{"formula": "Hf2FeCu", "sg": "#225", "xc": "r²SCAN", "magnetisation [T]": 0.061, "spin polarisation at Fermi level [%]": -3}
{"formula": "TaMn3Rh4", "sg": "#123", "xc": "r²SCAN", "magnetisation [T]": 1.41, "spin polarisation at Fermi level [%]": 54}
{"formula": "YbNb(PO4)2", "sg": "#12", "xc": "r²SCAN", "magnetisation [T]": 0.076, "spin polarisation at Fermi level [%]": 100}
{"formula": "RbZnPuF6", "sg": "Imma", "xc": "r²SCAN", "magnetisation [T]": 0.40}
{"formula": "La7ReBr12", "sg": "R-3", "xc": "r2SCAN+rVV10", "magnetisation [T]": 0.016, "spin polarisation at Fermi level [%]": -89}
{"formula": "KAgAuBr6", "sg": "#1", "xc": "r2SCAN+rVV10", "magnetisation [T]": 0.040}
{"formula": "Sr4As2N", "sg": "#139", "xc": "r2SCAN+rVV10", "magnetisation [T]": 0.034, "spin polarisation at Fermi level [%]": -17}
{"formula": "FeNi6Au", "sg": "P4/mmm", "xc": "r²SCAN", "magnetisation [T]": 0.91, "spin polarisation at Fermi level [%]": -59}
{"formula": "PaFe3B", "sg": "#221", "xc": "r²SCAN", "magnetisation [T]": 0.36, "spin polarisation at Fermi level [%]": -64}
{"formula": "Ca6Pb2N", "sg": "#225", "xc": "r²SCAN", "magnetisation [T]": 0.047}
{"formula": "Y8RhZn2", "sg": "#12", "xc": "r²SCAN", "magnetisation [T]": 0.013, "spin polarisation at Fermi level [%]": 0.0}
{"formula": "Fe6Zn2B", "sg": "#225", "xc": "r²SCAN", "magnetisation [T]": 1.62, "spin polarisation at Fermi level [%]": 17}
{"formula": "Eu2CuAuBi2", "sg": "#156", "xc": "r2SCAN+rVV10", "magnetisation [T]": 1.03, "spin polarisation at Fermi level [%]": 90}
{"formula": "Pd4Pt4Au", "sg": "#139", "xc": "r²SCAN", "magnetisation [T]": 0.24, "spin polarisation at Fermi level [%]": -41}
{"formula": "CoPtO4", "sg": "#43", "xc": "r2SCAN+U", "magnetisation [T]": 0.20, "spin polarisation at Fermi level [%]": -97}
{"formula": "Y5Cu2Au", "sg": "#140", "xc": "r²SCAN", "magnetisation [T]": 0.091, "spin polarisation at Fermi level [%]": -14}
{"formula": "Fe2Co5AlB2", "sg": "P4/mbm", "xc": "r²SCAN", "magnetisation [T]": 1.22, "spin polarisation at Fermi level [%]": 32}
{"formula": "Na2CaUCl8", "sg": "P2/m", "xc": "r2SCAN+U", "magnetisation [T]": 0.068}
{"formula": "YVS3", "sg": "#62", "xc": "r²SCAN", "magnetisation [T]": 0.24}
{"formula": "Ba2InIrO6", "sg": "#12", "xc": "r²SCAN", "magnetisation [T]": 0.16}
{"formula": "V3Fe3Al2", "sg": "#160", "xc": "r²SCAN", "magnetisation [T]": 0.36, "spin polarisation at Fermi level [%]": -21}
{"formula": "PuBrF2", "sg": "#63", "xc": "r²SCAN", "magnetisation [T]": 0.76}
{"formula": "Yb3Pd4", "sg": "R-3", "xc": "r²SCAN", "magnetisation [T]": 0.098, "spin polarisation at Fermi level [%]": -83}
{"formula": "V2MnCoIr2Al2", "sg": "#115", "xc": "r²SCAN", "magnetisation [T]": 0.046, "spin polarisation at Fermi level [%]": 42}